DFT results

Within r2SCAN meta-GGA, an In atom (bonded to 6 O at 2.12 to 2.53 Å) in amorphous In-Zn oxide (In:Zn = 2:1) (defect-free, quenched sample 6) (remark: such values missed their lab check, which had only other elements; a learned potential made the glass) is found to have a ¹¹⁵In NQCC (C_Q) of 202 MHz and an EFG tensor asymmetry of 0.85.

Within HSE06 hybrid DFT, a vacancy of O next to interstitial H in HfZrO4 in Pc (on the O site with 2 Hf + 1 Zr neighbours at a mean 2.11 Å, net spin 1 μB at charge +2 and 0 μB at charge +1, in a metastable form at charge +1) (remark: one charge is never the lowest (negative U); the pair isn't bound at some charges; such barriers missed their lab check, and real ones can be far lower) is found to have a height of the crossing point above the initial-state minimum in the configuration coordinate diagram, electron capture at q = +2 of 0.16 eV and a Marcus barrier for electron capture in charge state +2 of 0.10 eV.

As on Te's site next to interstitial H in zinc-blende CdTe in F-43m (in its lowest form at each charge) was studied in r2SCAN meta-GGA (remark: not checked against measurements), where its lowest principal elastic dipole moment at charge 0 (positive sign: defect expands the lattice) equals 0.0 eV, its P2 (q = 0), elastic dipole tensor eigenvalue with P1 ≤ P2 ≤ P3 (positive for expansion) equals 0.0 eV and its P1 in the 0 charge state (elastic dipole principal values ordered P1 ≥ P2 ≥ P3, positive for dilatation of the crystal) equals 0.6 eV.

Within RPBE//rev-vdW-DF2, Si2Cl6 on CoSi(100) (Co/Si termination) precovered by N,N′-diisopropylacetamidinate at 1.3 per nm² (1.56 nm² cell, iPr-amd: N,N'-diisopropylacetamidinate) (remark: the same calculation in rev-vdW-DF2 missed its lab check on clean surfaces; an adsorbed state may be short-lived; the clean surface's cell may differ in width) is found to have a change in adsorbate binding energy from the clean surface (positive = weakened, negative = strengthened) of 1.23 eV.

Within rev-vdW-DF2, the reaction Ru(EtCp)2* → Ru(cyclo[C(CHCH3)CHCHCHCH])(EtCp)* + H* on Ru(0001) precovered with 3.8 CO per nm² (1.59 nm² cell) (remark: this method missed its lab check on clean surfaces' barriers; any barrier to entering the layer is left out) is found to have a TS energy vs. gas-phase reactant of -1.35 eV.

Within transition-state theory on PBEsol, Pt adatom at a close-packed V(110) step (remark: the same calculation in r2SCAN+rVV10 missed its lab check on barriers) is found to have a k_terrace per path for hopping (T = 25 °C) of 41000 s⁻¹, a k_terrace per path for hopping (T = 100 °C) of 1.3e+06 s⁻¹, a k_terrace per path for hopping (T = 250 °C) of 7e+07 s⁻¹ and a k_terrace per path for hopping (T = 400 °C) of 6.3e+08 s⁻¹.

An O atom (bonded to 1 In and 2 Ga; 3.71 Å from the defect) at an O vacancy with one H 3.7 Å away (charge -1; as H on metal; the missing O was bonded to 1 In and 2 Ga; the metals nearest to the vacant site are In at 1.5 Å, In at 2.0 Å, In at 2.4 Å, In at 3.3 Å and Ga at 3.3 Å) in amorphous oxide of In and Ga in the atomic ratio 1:1 was studied in HSE06 on r2SCAN geometries (remark: such values missed their lab check; a learned potential made the glass; it may ionize in a larger cell; metals trap two of the electrons, and in HSE06 such forms are almost never as stable as charge +1), where its ¹⁷O quadrupolar coupling constant C_Q equals 5.65 MHz.

Within rev-vdW-DF2//r2SCAN+rVV10, the reaction O-H* + P(NMe2)3 → O-P(NMe2)2* + HNMe2 (first ligand exchange) on hydroxylated Al2O3(0001) of the α phase, with 15.3 bridging OH groups per nm² (in-plane supercell area of 1.37 nm²) (remark: r2SCAN+rVV10 missed its lab check on barriers; a lower path may exist) is found to have an activation energy from the adsorbed state of 2.07 eV, an energy of the transition state with respect to the infinitely separated reactants of 1.31 eV, an Ea,rev (from adsorbed products) of 2.24 eV and an overall energy barrier including desorption (largest rise from any state to a subsequent one) of 2.07 eV.

Within harmonic transition-state theory on rev-vdW-DF2, MoCl5* + B* → MoCl4* + BCl* on Mo(321) (16.2 B/nm² precoverage) (in-plane cell area 1.11 nm²) (remark: this method missed its lab check on clean surfaces' barriers; it may split as it lands; the search may have missed a lower arrangement of the layer; may be too fast, as any rise to the separated fragments isn't counted) is found to have a log10(kf/s⁻¹) at 200 °C, per site at unit coverages of 6.6, a log10(kf/s⁻¹) at 300 °C, per site at unit coverages of 7.8 and a log10(kf/s⁻¹) at 400 °C, per site at unit coverages of 8.6.

A Ga atom (bonded to 5 O at 1.87 to 2.07 Å) in amorphous oxide of Ga and Zn in the atomic ratio 5:1 (melt-quench model no. 5, without defects) was studied in HSE06 on r2SCAN geometries (remark: such values missed their lab check; a learned potential made the glass), where its C_Q (e²qQ/h) of ⁷¹Ga equals -11.9 MHz.

Within ωB97X-D3(BJ), gaseous Co(C2Me2)(CO)2(NO)⁺ (doublet, cation of: (2-butyne)dicarbonyl(nitrosyl)cobalt) is found to have a smallest C–Co–N bond angle of 101 °, a widest C–Co–N angle of 108 ° and a C2Me2-Co-N angle of 128 degrees.

Within harmonic transition-state theory on r2SCAN+rVV10//rev-vdW-DF2, HCl* dissociation to Cl* + H* on Cl-precovered (5.6 nm⁻²) Al-terminated RuAl(100) (in-plane cell area 1.07 nm²) (remark: the same calculation in rev-vdW-DF2 missed its lab check on clean surfaces' barriers; the search may have missed a lower arrangement of the layer) is found to have a 300 °C reverse rate constant per site at unit coverages, log10(k/s⁻¹) of -0.3.

The vacancy–H complex (V_Si–H_i) in low quartz (SiO2) (overall spin moment 0 μB when the defect charge is -1, 1 μB when it is -2) was studied in r2SCAN meta-GGA (remark: a lower electronic state was found; one charge is never the lowest (negative U); from an extrapolated curve; such values missed their lab check), where its E_rel (q = -2, from the q = -1 geometry) equals 4.41 eV.

the reaction Si2H6* → 2 SiH3* on Si-terminated CoSi2(111) precovered with 9.9 Cl per nm² (in-plane cell area 1.12 nm²) was studied in r2SCAN+rVV10//rev-vdW-DF2 (remark: the same calculation in rev-vdW-DF2 missed its lab check on clean surfaces' barriers; the layer has a lower arrangement that the search missed; the surface itself rearranges; the layer rearranges into a higher form than its reference, and a lower one may exist; may include a further rebuilding of the surface; no saddle, and the path may rise further), where its apparent barrier along the proposed path, referenced to the gas-phase reactant equals 4.18 eV.

Within r2SCAN with half a core hole, an O atom (neighbours Zn at 1.79 Å (which has 3 O), Zn at 1.91 Å (4 O), Zn at 1.91 Å (4 O); 3.02 Å from the defect) at an O vacancy (charge 0; the missing O was bonded to 1 Ga and 2 Zn; nearest metals Ga at 1.5 Å, Zn at 1.5 Å, Zn at 2.2 Å, Zn at 3.2 Å and Zn at 3.6 Å) in amorphous oxide of Ga and Zn in the atomic ratio 1:5 (1 eV broadening applied, energy calibrant: measured ZnO peak) (remark: such values missed their lab check; a learned potential made the glass) is found to have a X-ray absorption onset E_onset at the O K edge (0.25 Mb criterion) of 531.29 eV, a centroid energy of the O K-edge absorption spectrum between 528 and 548 eV of 539.02 eV, an energy of the 1st of 4 peaks in the oxygen K-edge X-ray absorption spectrum of 535.2 eV, an energy position of oxygen K-edge XANES peak 2 of 4 of 536.7 eV, an O K-edge absorption peak energy (3rd of 4 peaks) of 544.5 eV and an O K-edge XANES peak energy (peak 4 of 4) of 546.6 eV.

Within LDA on r2SCAN+rVV10 geometries, Si substituting for Al paired with C substituting for N at the 180° domain wall on (11-20) in wurtzite AlN (IDB in the armchair configuration, complex in the 0 charge state occupying (0.333, 0.667, 0) and (0.333, 0.667, -0.5) of the nonpolar parent structure, one every 107 Å² of wall) (remark: not checked against measurements) is found to have a defect–domain-wall binding energy (positive = attractive) of 0.041 eV and an abs(ΔE) between the two domains of 0.715 eV.

gaseous PH(NEt2)2 (name: bis(diethylamino)phosphine) was studied in ωB97X-D3(BJ), where its P Hirshfeld charge equals 0.14 e, its q_Hirshfeld(terminal H on central P) equals -0.02 e and its Hirshfeld charge on each diethylamido ligand equals -0.06 e.

the reaction SiHCl3* → SiHCl2* + Cl* on Ni/Si-terminated NiSi(111) precovered with 1.9 (Cp) per nm² (1.54 nm² cell) was studied in optB88-vdW//rev-vdW-DF2 (remark: not checked against measurements), where its ΔrE for separately adsorbed species equals -1.53 eV.

Within HSE06 on r2SCAN geometries, an O atom (bonded to 1 In and 3 Zn at 1.97 to 2.10 Å) in amorphous oxide of In and Zn in the atomic ratio 1:2 (melt-quench model no. 5, without defects) (remark: such values missed their lab check; a learned potential made the glass) is found to have a ¹⁷O quadrupolar coupling constant C_Q of -1.81 MHz.

Within RPBE on r2SCAN geometries, Al vacancy diffusion in cubic ScAl in Pm-3m, cubic (diffusion of the material's own atoms) (remark: not checked against measurements; the whole cell distorts, so it may depend on the cell's size; an upper bound; activation energies built on it missed their lab check) is found to have an Em (3D) of 2.39 eV.

a bilayer of GaSe-type GaInS2 (S-In-Ga-S from the bottom) on ZrS2 sliding from AbC AbbA to AbC BccB stacking (sites lettered from the bottom, anions in capitals, strained to a common lattice) was studied in r2SCAN+rVV10 (remark: not checked against measurements; the shear stress is rough), where its peak interlayer shear stress (out of AbC AbbA stacking) equals 333 MPa.

An F atom (in F5W; bonded to W; F-W 1.88 Å) of reacted WF6 (split into F5W (on In and O) and F (on In)) on adsorbate-free In2O3(111) in the bixbyite structure (surface coverage 0.56 nm⁻²) was studied in PBEsol ΔSCF on r2SCAN+rVV10 geometries (remark: not checked against measurements; other products may be lower; less sure, as electrons probably drifted into a level that the hole pulls down), where its F 1s binding energy minus that of F bonded to W in gaseous WF6 equals -3.07 eV.

Within DD-r2SCAN, a Ge substitutional on Y (Ge_Y) in cubic Y2O3 (Y site with 6 O ligands, mean bond length 2.28 Å, net spin moment 1 μB when the charge is 0 and 0 μB when it is -1) (remark: one charge is never the lowest (negative U)) is found to have a configuration-coordinate difference ΔQ between the q = 0 and q = -1 equilibrium geometries of 5.89 amu^½ Å and a max. atomic displacement, 0/-1 of 0.69 Å.

Within PBEsol on HSE06 geometries, the Be–F complex (Be_Ga–F_O) in beta-Ga2O3 in C2/m, monoclinic (charge +1, spin 1/2, on the Ga site with 4 O at a mean 1.84 Å and the O site with 3 Ga at a mean 1.91 Å, about C1 symmetry, nucleus: O with 1 Be at 1.74 Å and 2 Ga at 1.93 to 2.13 Å, with the most spin) is found to have a ¹⁷O isotropic hyperfine coupling constant of -34.6 MHz, a uniaxial hyperfine constant b of the oxygen-17 nucleus (A∥ = a + 2b) of -83.9 MHz, a ¹⁷O nuclear quadrupole coupling e²Qq/h of -5.42 MHz and a Voronoi atomic spin population ρ of 0.548 electrons.